formula, system, functional, remark, result
entrance-channel complex of the gas-phase InCl₃ + SiH₃ → InCl₂ + SiH₃Cl abstraction, multiplicity: doublet, ωB97X-D3(BJ), -, In–Cl separation for the bond that undergoes scission in the reaction 2.31 Å; Mayer bond order for the indium–chlorine bond that undergoes cleavage in the reaction 0.98; d(Si–Cl) for the bond formed by the reaction 3.77 Å; Si-Cl Mayer bond order (bond formed by the reaction) 0.04
the gas-phase ligand exchange InCl3 + AlI3 → InCl2I + AlClI2, -, ωB97X-D3(BJ), -, "r(In–Cl) of the reacting bond in the first reactant 2.28 Å; In-Cl Mayer BO (reacting bond, reactant 1) 1.06; atomic charge of In in the first reactant from Hirshfeld population analysis 0.67 e; bond distance d(Al–I) (reactant 2, reacting bond) 2.43 Å; Mayer bond index for the Al-I bond that reacts in the second reactant 1.29; Hirshfeld (stockholder) charge of aluminum in the second reactant 0.35 e"
the gas-phase insertion InCl3 + SiCl2 → In(SiCl3)Cl2, -, ωB97X-D3(BJ), -, separation in the product of the indium and chlorine atoms whose bond was cleaved 3.72 Å; Mayer bond index for the cleaved In-Cl bond in the product 0.04; newly formed In–Si bond distance in the product 2.52 Å; Mayer bond order of the new In-Si bond in the product 0.89; newly formed Si–Cl bond distance in the product 2.03 Å; Mayer bond order of the new Si-Cl bond in the product 1.21
reaction of InCl₃ with SiHCl₃ to form In(SiCl₃)Cl₂ and HCl in the gas phase, -, ωB97X-D3(BJ), -, "r(In–Cl) of the reacting bond in the first reactant 2.28 Å; In-Cl Mayer BO (reacting bond, reactant 1) 1.06; atomic charge of In in the first reactant from Hirshfeld population analysis 0.67 e; bond distance d(H–Si) (reactant 2, reacting bond) 1.47 Å; Mayer bond index for the H-Si bond that reacts in the second reactant 0.94"
gaseous InCl(OEt), name: chloro(ethoxo)indium, ωB97X-D3(BJ), -, r(In-Cl) 2.344 Å; r(In-O) 2.000 Å; angle Cl-In-O 114 °
gaseous InCl(OH)2⁻, "doublet, anion of: chlorodihydroxoindium", ωB97X-D3(BJ), -, r(In-Cl) 2.481 Å; central atom–ligand distance d(In–O) 2.069 Å; smallest chlorine–indium–oxygen angle 102 °; widest Cl–In–O angle 111 °; O–In–O angle 103 °
gaseous [InCl2(OMe)]2, -, PBE0-D3(BJ), -, In-L bond length (L bound through Cl) 2.307 Å; In-L bond length (L bound through O) 2.115 Å; IAO atomic charge at the In centre 1.12 e; net Bader charge on the In center 1.77 e; separation of the two central atoms 3.269 Å
gaseous InCl(NH2)2, -, PBE0-D3(BJ), -, In-L bond length (L bound through Cl) 2.336 Å; In-L bond length (L bound through N) 2.010 Å; IAO atomic charge at the In centre 1.12 e; net Bader charge on the In center 1.61 e
gaseous InCl2(NSi2H6), NSi2H6: disilylamido, PBE0-D3(BJ), -, In-L bond length (L bound through Cl) 2.308 Å; In-L bond length (L bound through N) 2.016 Å; IAO atomic charge at the In centre 1.06 e; net Bader charge on the In center 1.63 e
gaseous InCl(OtBu)⁺, "singlet, cation of: (tert-butoxo)chloroindium", ωB97X-D3(BJ), the ion is at best metastable, r(In-Cl) 2.204 Å; r(In-O) 1.896 Å; angle Cl-In-O 174 °
gaseous InCl(NH2)⁺, "singlet, cation of: amidochloroindium", ωB97X-D3(BJ), -, r(In-Cl) 2.198 Å; r(In-N) 1.939 Å; angle Cl-In-N 173 °
gaseous InCl2(NMe2), -, PBE0-D3(BJ), -, In-L bond length (L bound through Cl) 2.310 Å; In-L bond length (L bound through N) 1.985 Å; IAO atomic charge at the In centre 1.03 e; net Bader charge on the In center 1.61 e